- LaAgZnAs2 [P3m1]: TPSS calculated E_g^dir 0.324 eV
- Co2IrDy [R-3m, No. 166]: PBE average volume per atom 16 Å³ per atom
- Sn3ZrS2Se6 [P3m1, No. 156]: LDA (remark: doubtful: it includes the strain energy of another functional's geometry) formation energy per atom -0.6 eV/atom
- GaIn3N4 [P3m1, No. 156], +1% biaxial strain in the (0001) plane: GFN1-xTB (tight binding) strain energy per atom 1.407 meV/atom, mean in-plane stress σ_∥ (positive = tensile) 1.383 GPa